1. gas-phase dissociation AgCp → Ag + Cp: r2SCAN-D4//ωB97X-D3(BJ) (remark: not checked against measurements) BDE at 0 K 1.46 eV
2. gas-phase dissociation BCl(OMe) → B(OMe) + Cl: ωB97M-V//ωB97X-D3(BJ) (remark: not checked against measurements) BDE at 0 K 3.03 eV
3. splitting of a free PO₂(OH) molecule into neutral PO(OH) and O fragments: CCSD(T)//ωB97X-D3(BJ) (remark: not checked against measurements) BDE at 0 K 4.92 eV
4. the gas-phase dissociation RuCl3 → RuCl2 + Cl: B2GP-PLYP-D3(BJ)//ωB97X-D3(BJ) (remark: not checked against measurements) BDE at 0 K 2.42 eV
5. gas-phase GeH₃(OH) fragmentation yielding GeH₃ and OH: B2GP-PLYP-D3(BJ)//ωB97X-D3(BJ) (remark: not checked against measurements) BDE at 0 K 4.24 eV
6. gas-phase dissociation NMe2 → MeN=CH2 + H, parent molecule: dimethylaminyl radical: CCSD(T)//ωB97X-D3(BJ) (remark: not checked against measurements) BDE at 0 K 1.40 eV
7. gas-phase dissociation GaMe(NHtBu) → Ga(NHtBu) + CH3: PBE0-D3(BJ)//ωB97X-D3(BJ) (remark: not checked against measurements) BDE at 0 K 1.15 eV
8. homolytic cleavage of the Ir–S bond in gaseous IrS: ωB97M-V//ωB97X-D3(BJ) (remark: not checked against measurements; includes a large, rough spin-orbit shift) BDE at 0 K 4.05 eV
9. the gas-phase dissociation Ti(MeCp)Br3 → TiBr3 + MeCp: B2GP-PLYP-D3(BJ)//ωB97X-D3(BJ) (remark: not checked against measurements) BDE at 0 K 3.71 eV
10. gas-phase dissociation GeMe3(CH2tBu) → GeMe2(CH2tBu) + CH3: B2GP-PLYP-D3(BJ)//ωB97X-D3(BJ) (remark: not checked against measurements) BDE at 0 K 3.33 eV
11. gas-phase dissociation TiMe2 → TiMe + CH3: CCSD(T)//ωB97X-D3(BJ) (remark: not checked against measurements) BDE at 0 K 2.81 eV
12. homolytic cleavage of the Xe–F bond in gaseous XeF: r2SCAN-D4//ωB97X-D3(BJ) (remark: not checked against measurements) BDE at 0 K 0.52 eV
13. gas-phase dissociation SiCl(NMe2)2 → SiCl(NMe2) + NMe2: PBE0-D3(BJ)//ωB97X-D3(BJ) (remark: not checked against measurements) BDE at 0 K 1.97 eV
14. homolytic Ir–allyl bond cleavage in gas-phase Ir(allyl): r2SCAN-D4//ωB97X-D3(BJ) (remark: not checked against measurements; includes a large, rough spin-orbit shift) BDE at 0 K 3.08 eV
15. splitting of a free MgI(NH₂) molecule into neutral Mg(NH₂) and I fragments: PBE0-D3(BJ)//ωB97X-D3(BJ) (remark: not checked against measurements) BDE at 0 K 3.45 eV
16. the gas-phase dissociation ScCl3(NCMe) → ScCl2(NCMe) + Cl, NCMe: acetonitrile: r2SCAN-D4//ωB97X-D3(BJ) (remark: not checked against measurements) BDE at 0 K 4.83 eV